According to DFT (r2SCAN), a periodically ordered alloy containing 1 O_N per 8 N lattice sites in TiN [Fm-3m] (neutral Ti8N7O cell of symmetry Fm-3m, in tension along [100], other stresses relaxed) has a relative change in volume ΔV/V0 under 1% tensile strain of 0.6 %, a relative change in volume ΔV/V0 under 2.5% tensile strain of 1.6 %, a relative change in volume ΔV/V0 under 5% tensile strain of 3.2 %, a relative change in volume ΔV/V0 under 7.5% tensile strain of 4.8 %, a relative change in volume ΔV/V0 under 10% tensile strain of 6.5 % and a relative change in volume ΔV/V0 under 11.2% tensile strain of 7.3 %.
According to DFT (r2SCAN), AlAs [F-43m] (under a constant hydrostatic pressure of 4 GPa, in shear on (111) along [11-2], other stresses relaxed, stress and strain counted from the hydrostatic state) has a relative volume change at 1.4% shear strain of 0.0 %, a relative volume change at 3.5% shear strain of 0.0 %, a relative volume change at 7% shear strain of -0.2 %, a relative volume change at 10.5% shear strain of -0.4 %, a relative volume change at 14% shear strain of -0.7 % and a relative volume change at 17.5% shear strain of -1.1 %.
At the DFT (r2SCAN) level, MoSi2 [P6222] (C40 phase, pure shear stress on the (11-21) plane in the [1-100] direction) (remark: treated as a metal, though r2SCAN gives it a small gap) shows a relative volume change at 21% shear strain of 3.7 %, a relative volume change at 22.8% shear strain of 4.4 % and a relative volume change at 24.5% shear strain of 5.3 %.
According to DFT (r2SCAN), a periodically ordered alloy containing 1 Cd_Mo per 16 Mo lattice sites in Mo [Im-3m] (neutral Mo15Cd supercell, space group Pm-3m, uniaxial tension along [100], transverse stresses relaxed) has a relative change in volume ΔV/V0 under 12.5% tensile strain of 4.2 %, a relative change in volume ΔV/V0 under 13.8% tensile strain of 4.3 % and a relative change in volume ΔV/V0 under 15% tensile strain of 4.5 %.